Simulation summary

| compound | symmetry | system | functional | remark | result |
|---|---|---|---|---|---|
| amorphous SiO2 with a surface OH density of 4.1 nm⁻² | - | C atom (in a molecule with no bond to the surface; bonded to 3 H and C; one of 2 alike) of intact adsorbed Hf(MeCp)2Me(OMe), coverage = 0.69/nm2 | r²SCAN on r²SCAN+rVV10 geometries | one small patch, and a learned potential made the glass; the surface is metastable, as it has a lower form | ground-state q_Bader(C) -0.08 e; Bader charge of C with the core hole (hole charge included) -1.15 e; ΔN_Bader of the adsorbate (core-hole state minus ground state, overestimates charge transfer) 0.05 |
| bare Ru(0001) | - | C atom (in C2H6FSi; bonded to 3 H and Si; one of 2 alike) of reacted SiMe3F (split into C2H6FSi (on Ru) and CH3 (on Ru)), coverage 0.99 per nm² | r²SCAN on r²SCAN+rVV10 geometries | other products may be lower | ground-state q_Bader(C) -0.75 e; Bader charge of C with the core hole (hole charge included) -1.40 e; ΔN_Bader of the adsorbate (core-hole state minus ground state, overestimates charge transfer) 0.57 |
| 4H-SiC | P63mc | B on Si's site next to interstitial C, 4H polytype, charge -1, on the Si site with 4 C at 1.88 to 1.89 Å, atom: C with 1 B at 1.57 Å and 3 Si at 1.83 to 1.93 Å, 1.6 Å from the defect | r2SCAN | - | C Bader charge q (ground state) -2.68 e; change in C Bader charge relative to the perfect crystal 0.05 e |
| bare (010) surface of NiSi (space group Pnma, b < a and b < c) | - | C atom (in C4F5; bonded to 2 C, and to Ni of the surface) of reacted hexafluorobutadiene (split into C4F5 (on Ni and Si) and F (on Si)), coverage = 0.89/nm2 | r²SCAN on r²SCAN+rVV10 geometries | the thin slab distorts; the surface is metastable, as it has a lower form; other products may be lower | ground-state q_Bader(C) 0.06 e; Bader charge of C with the core hole (hole charge included) -1.10 e; ΔN_Bader of the adsorbate (core-hole state minus ground state, overestimates charge transfer) 0.72 |
| pristine NiAl(110) | - | C atom (bonded to 3 H and Si; one of 2 alike) of intact adsorbed SiMe2(NMe2)2, coverage = 1.08/nm2 | r²SCAN on r²SCAN+rVV10 geometries | the hole is probably overscreened in this small cell | Bader charge of C with the core hole (hole charge included) -1.46 e; ΔN_Bader of the adsorbate (core-hole state minus ground state, overestimates charge transfer) 0.40 |
| bare Mo(110) | - | C atom (bonded to 2 H, C and Ga, and to Mo of the surface; one of 2 alike) of intact adsorbed GaEt3, coverage 0.89 per nm² | r²SCAN on r²SCAN+rVV10 geometries | at best metastable, as a reacted form is lower | ground-state q_Bader(C) -0.41 e; Bader charge of C with the core hole (hole charge included) -1.18 e; ΔN_Bader of the adsorbate (core-hole state minus ground state, overestimates charge transfer) 0.60 |
| bare amorphous InGaZnO4 | - | C atom (in C2H8NSi; bonded to 3 H and N; C-N 1.50 Å) of reacted SiH3(NMe2) (split into C2H8NSi (on O and Zn) and H (on Ga)), coverage 0.86 per nm² | r²SCAN on r²SCAN+rVV10 geometries | one small patch, and a learned potential made the glass; other products may be lower | ground-state q_Bader(C) 0.26 e; Bader charge of C with the core hole (hole charge included) -0.82 e; ΔN_Bader of the adsorbate (core-hole state minus ground state, overestimates charge transfer) 0.14 |
| pristine RuAl(110) | - | C atom (bonded to 2 H, C and Ga) of intact adsorbed GaEt3, coverage = 1.00/nm2 | r²SCAN on r²SCAN+rVV10 geometries | partly dissociated, with a bond stretched by over 18%; at best metastable, as a reacted form is lower | ground-state q_Bader(C) -0.31 e; Bader charge of C with the core hole (hole charge included) -1.17 e; ΔN_Bader of the adsorbate (core-hole state minus ground state, overestimates charge transfer) 0.62 |
| clean Rh(111) | - | C atom (in C6H18HfN3; bonded to 3 H and N; C-N 1.45 Å) of the adsorbed product of the step Hf(NMe2)4 → Hf(NMe2)3* + NMe2*, coverage = 1.01/nm2 | r²SCAN on r²SCAN+rVV10 geometries | the product may have lower forms | ground-state q_Bader(C) 0.38 e |
| pristine GaAs(110) | - | C atom (bonded to 3 H and Si; one of 3 alike) of intact adsorbed SiMe3(NMe2), coverage = 0.74/nm2 | r²SCAN on r²SCAN+rVV10 geometries | - | ground-state q_Bader(C) -0.74 e; Bader charge of C with the core hole (hole charge included) -1.44 e; ΔN_Bader of the adsorbate (core-hole state minus ground state, overestimates charge transfer) 0.13; peak-to-peak variation of the initial-state carbon 1s shift among like atoms 0.21 eV |
| fluorinated m-HfO2(-111) at a coverage of 18.3 F atoms nm⁻² | - | C atom (bonded to H and 2 C) of intact adsorbed hexafluoroacetylacetone (enol), coverage = 0.76/nm2 | r²SCAN on r²SCAN+rVV10 geometries | the surface is metastable, as it has a lower form; a bond of the surface opens | ground-state q_Bader(C) 0.24 e; Bader charge of C with the core hole (hole charge included) -1.23 e; ΔN_Bader of the adsorbate (core-hole state minus ground state, overestimates charge transfer) 0.09 |
| Ir(111)-(2×2) with 0.25 ML of O in fcc sites | - | C atom (bonded to O and Ir of the surface) of reacted CF (split into CO (with O from the slab, on Ir) and F (on Ir)), coverage = 0.98/nm2 | r²SCAN on r²SCAN+rVV10 geometries | other products may be lower | ground-state q_Bader(C) 1.06 e; Bader charge of C with the core hole (hole charge included) 0.37 e; ΔN_Bader of the adsorbate (core-hole state minus ground state, overestimates charge transfer) 1.71 |